Computed values

When CH3CH2C(O)CHCHCHCH* on Mo(110) is calculated with RPBE//rev-vdW-DF2 (remark: the same calculation in rev-vdW-DF2 missed its lab check), the E_form (ref. CH4(g), H2O(g), H2(g)) is 6.79 eV.
We ran DFT (r2SCAN) on interstitial H near the interface of HfO2/SiO2 on Si(110) (0.1 Å into the amorphous SiO2 from interface 3, the second interface of SiO2 with HfO2, bonded to 1 O at charge +1, bonded to 2 Hf at charge -1, Fermi level at the VBM of Si, against H2 molecules) (remark: one site in one model; not checked against measurements) and found that its formation energy (q = +1) is 0.33 eV, its formation energy (q = 0) is 2.33 eV and its formation energy (q = -1) is 1.82 eV.
We ran rev-vdW-DF2 on ZnCl adsorbed on Cu(111) (remark: this method missed its lab check) and found that its ΔE_f (vs. Zn(s), HCl(g), H2(g)) is -1.25 eV.
We ran DFT (r2SCAN) on a substitutional nitrogen impurity (N_O) in an amorphous oxide of Ga and Zn in the atomic ratio 1:2 (fourfold O site in the pristine host with Ga at 1.87 Å and Zn at 1.99, 2.20 and 2.21 Å, E_F = E_C, ½N2 and ½O2 as references) (remark: a learned potential made the glass; not checked against measurements, and a related check on crystals missed; one site in one model; the holes would rather be in the valence band) and found that its defect formation energy, q = +1 is 5.84 eV.